r2SCAN meta-GGA gives a (100) slab of Mg7 Sn1 (space group #139) (11.2 Å film) a surface energy per unit area of 0.76 J/m^2.